NaInO2 in R-3m, interstitial H by r2SCAN, against HSE06's band edges → E_f(H_i⁺) at the VBM referenced to H2(g) -1.49 eV
HfMo2O8 in P-31c, interstitial H by r2SCAN+rVV10, against HSE06's band edges → E_f(H_i⁺) at the VBM referenced to H2(g) -2.56 eV